First-principles data

YZr5Ti6Ir6 in P-1, close pair by r2SCAN → shortest distance between the two Y atoms 3.188 Å